DFT results

- V_GaH_3 complex near the Al2O3/GaN(0001) interface, 3.4 Å into the GaN from interface 1, the Ga face, (0001), of GaN against Al2O3: hybrid DFT (HSE06) (remark: one site in one model; includes a wider rearrangement of the stack; not checked against measurements) binding energy (positive if bound) relative to 3 separate atoms of interstitial H 5.1 Å into the GaN (Fermi level at the CBM of GaN) 8.18 eV